Calculated properties

Fr2TlBiCl6 (P21/c, monoclinic) / r2SCAN+rVV10 / theoretical minimum vertical gap between the valence and conduction bands 2.61 eV / theoretical Eg^SOC 1.42 eV / theoretical direct band gap with SOC 1.42 eV